First-principles data

SnBiSbTe4 in P2/m | r2SCAN+rVV10 | mean interlayer distance: 14.08 Å
InMnF3(100) surface in C2/m, 10.8 Å film | HISS (remark: not the ground state) | CBM depth below vacuum: 2.66 eV